First-principles data

r2SCAN run on cubic PSr2 (Fd-3m) finished: E_form = -1.04 eV/atom
r2SCAN+D3(BJ) run on rhombohedral Br6Cu2Sn (R-3) finished: E_form = -0.74 eV/atom
PBEsol run on orthorhombic CoMo2NiRh4 (Ima2) finished: E_form = -0.19 eV/atom
HSE06 run on Cu3SbTe4 (Pmn21) (remark: doubtful: it includes the strain energy of another functional's geometry) finished: E_form = -0.14 eV/atom
r2SCAN run on monoclinic CoGaZr2 (P21/m) finished: E_form = -0.45 eV/atom
N12 run on monoclinic Ge5Si6Sn5 (Cm) finished: E_form = 0.16 eV/atom
HSE06 run on tetragonal MgScY2 (P4mm) (remark: doubtful: it includes the strain energy of another functional's geometry) finished: E_form = -0.02 eV/atom
LDA run on trigonal CoGePt (P3m1) (remark: doubtful: it includes the strain energy of another functional's geometry) finished: E_form = -0.20 eV/atom
SG4 run on Ba3Sr3Ir3AlGa2 (Cm) finished: E_form = -0.35 eV/atom
HSE06 run on monoclinic CoGe4NbNi3W3 (Pm) finished: E_form = -0.12 eV/atom
HSE06 run on orthorhombic GeNi5 (Cmme) (remark: doubtful: it includes the strain energy of another functional's geometry) finished: E_form = -0.18 eV/atom
PET-MAD-S 1.6 (machine-learned potential) run on CaLa2Zn (P4mm) finished: E_form = -0.12 eV/atom
LDA run on Pb6SSe5 (C2/m) (remark: doubtful: it includes the strain energy of another functional's geometry) finished: E_form = -0.54 eV/atom
vdW-DF-cx run on tetragonal Te2Ti3 (I4/mmm), 2D form, 1-layer (remark: doubtful: it includes the strain energy of another functional's geometry) finished: E_form = -0.50 eV/atom
PET-OMat-S (machine-learned potential) run on purple plague (Al2Au) (Fm-3m) finished: E_form = -0.44 eV/atom [expt.: formation enthalpy = -30.2 kcal/mol (298 K)]
MS2 run on trigonal FIrS (P3m1) (remark: doubtful: it includes the strain energy of another functional's geometry) finished: E_form = -0.66 eV/atom